First-principles data

Ca2AgZn4Ge3 in P-4m2, neutral Zn-on-Ca antisite, 30-atom cell by hybrid DFT (HSE06) => DOS within ~0.4 eV of E_F 0.207 states/eV per atom
Sc2TiGa9 in P4/mmm, Al at the Ga position (Al_Ga) (site 4 of 4), 1 in every 18 substituted by DFT-PBEsol => DOS within ~0.4 eV of E_F 0.397 states/eV per atom